ScAlN2 in I41/amd, (001) surface, 8.4 Å film by LAK → ionization potential 3.99 eV
Pb3CdS4 in R-3m by SCAN → computed maximum gap around the Fermi energy 0.968 eV, computed highest occupied to lowest unoccupied eigenvalue gap 0.968 eV
WVS2Se2 in P-6m2, bismuth on the selenium site (Bi_Se), 1/8 substitution by PET-OMat-S (machine-learned potential) (remark: doubtful: it includes the strain energy of another functional's geometry) → energy of substitution 1.61 eV
Ta3ZrNb2Sn2 in Pmm2 by LAK → density of states N(E) averaged over approximately EF ± 0.4 eV 0.961 states/eV per atom
MnFe2Ni3 in P2/m, (001) face, 6.1 Å thick by LDA (remark: doubtful: it includes the strain energy of another functional's geometry) → surface energy σ 3.18 J/m2
Al2PSb in R3m, (11-20) face, 18.5 Å thick by PBE → electron affinity χ 4.18 eV
CuI in P3m1 by PBEsol+D3(BJ) → computed energy band gap 1.86 eV [measured: CuI (zincblende, F-43m): band gap 3.12 eV (4 K, exciton absorption series)]
Pd2SiGe in P2_1 by PBE (remark: doubtful: the cell and its end members may not have kept one structure) → ΔE_mix vs. P213 PdSi and P213 PdGe -8.323 meV atom⁻¹
InGaAlP3 in P3m1, (11-20) surface, 7.9 Å film by PBE+D3(BJ) (remark: doubtful: it includes the strain energy of another functional's geometry) → surface energy σ 0.93 J/m2
Zr3SiO8 in Cmmm, neutral Zr vacancy (site 1 of 2), 24-atom cell by PBEsol → total magnetic moment per cell 3.926 Bohr magnetons, maximum local spin moment 0.497 Bohr magnetons
TiWTa2Ge4Si4 in C222 by PBE → density of states N(E) averaged over approximately EF ± 0.4 eV 0.358 states/eV per atom
Hf3Ge2 in P4/mbm, (100) surface, 3.6 Å film by MACE-MPA-0 (machine-learned potential) → surface energy σ 2.04 J/m2
Sb4AsTe4Br, magnesium on the antimony site (Mg_Sb) (site 4 of 4) in a sheet, doped with 25% magnesium by PBE (remark: doubtful) → WF 4.99 eV
InGaPSb in Pm, cadmium on the indium site (Cd_In) (site 1 of 2), 1/8 substitution by PBE+D3(BJ) (remark: doubtful: it includes the strain energy of another functional's geometry) → energy of substitution 0.35 eV
GeSi5N8 in I-4, neutral nitrogen vacancy (V_N) (next to 1 Ge and 2 Si), 28-atom supercell, elemental reference states by PET-OMat-S+D3(BJ) (machine-learned potential) → formation energy E_f 3.86 eV
NaPtInPb in F-43m, (110) surface, 9.7 Å film by LDA → density of states N(E) averaged over approximately EF ± 0.2 eV 0.330 states/eV per atom